Calculated properties

Formula & Case & Functional & Remark & Result \\
\hline
sublimation 1/2 Al2(C17H32N3)2(OMe)2(Me)2(s) → AlC19H38N3O(g) (C17H32N3 has SMILES CCN(CC)C(=NC1CCCCC1)[N-]C1CCCCC1) & molecular crystal, SG C2/c, 2 f.u./primitive cell & r²SCAN+rVV10//rev-vdW-DF2 & the same calculation in rev-vdW-DF2 missed its lab check on differences between like compounds & ΔE$_{sub}$ (static, no vibrations) 191.0 kJ mol⁻¹; enthalpy of sublimation at 298 K 187.4 kJ mol⁻¹ \\
solid Hf(C5Me5)2H2 & molecular crystal, space group P21212, 8 formula units per primitive cell, hypothetical packing copied from the Zr analogue & r²SCAN-D4//rev-vdW-DF2 & the same calculation in rev-vdW-DF2 missed its lab check on differences between like compounds & ΔE$_{sub}$ (static, no vibrations) 106.1 kJ mol⁻¹; subl. enthalpy (298 K, ΔE$_{static}$ − 2RT approximation) 101.1 kJ mol⁻¹; static sublimation energy (D4 dispersion term only) 71.8 kJ mol⁻¹ \\
sublimation of 1/2 Mo$_2$Cl$_{10}$(s) to MoCl$_5$(g) & molecular crystal, SG P21/c, 4 f.u./primitive cell & rev-vdW-DF2 & this method missed its lab check on differences between like compounds; the crystal's electronic state is unsure; this functional's sublimation energies depend on the pseudopotentials & ΔE$_{sub}$ (static, no vibrations) 99.6 kJ mol⁻¹; enthalpy of sublimation at 298 K 94.9 kJ mol⁻¹ \\